1. Ca3BeN2O (P4/mmm, tetragonal): PBEsol elastic-constant Debye temperature T_D 566.7 K
2. AgHg2ScSe3S (Cm, monoclinic): PBEsol elastic-constant Debye temperature T_D 143.7 K
3. BaSr3SnGe3 (Pmm2, orthorhombic): HSE06 elastic-constant Debye temperature T_D 241.1 K
4. Ta5Cu (Cmmm, orthorhombic): PBEsol elastic-constant Debye temperature T_D 245.4 K